First-principles data

* methylated amorphous SiO2 (a model of SiOCH), with 2.8 Si-CH3 and 1.4 OH per nm², MoO2Cl2 adsorbed on a full inhibitor layer of butylphosphonic acid (bound by BuPO3H2 + OH* → PC4H10O3* + H2O; 0.7 per nm²), 1.45 nm² cell, gas at 10 Pa: transition-state theory on rev-vdW-DF2//r2SCAN+rVV10 (remark: not checked against measurements; one patch of a glass that a learned potential made; the slab may have a lower form; with estimated vibrations) log10 of the equilibrium fractional coverage by the intact molecule, ignoring reactions (400 °C) -7.8